Compound  Symmetry  System  Method  Remark  Specific surface energy [J/m²]
HfTaGaC  P-3m1  (11-20) surface, 7.9 Å film  r2SCAN+SOC  doubtful: it includes the strain energy of another functional's geometry  2.5
FePd8  I4/mmm, no. 139  (110) slab, 11.6 Å film  BEEF-vdW  doubtful: it includes the strain energy of another functional's geometry  1.4
Hg2InSe  C2/m  (010) surface, 10.2 Å film  r2SCAN meta-GGA  doubtful: it includes the strain energy of another functional's geometry  0.3
Mg2Cd2ZnS5  Imm2, no. 44  (100) slab, 4.0 Å film  r2SCAN+D3(BJ)-ATM  -  0.6
VCr2Mn  F-43m, no. 216  (110) slab, 10.0 Å film  rMS-RPBEl  doubtful: it includes the strain energy of another functional's geometry  3.3
CdZn2S3  Imm2, no. 44  (100) slab, 3.9 Å film  DFT (PBEsol)  -  0.4
Sr2Pd4As3  I-4m2, no. 119  (100) slab, 4.3 Å film  r2SCAN meta-GGA  -  1.1
Ti3MoPt  Cmcm  (001) surface, 4.4 Å film  r2SCAN meta-GGA  -  2.2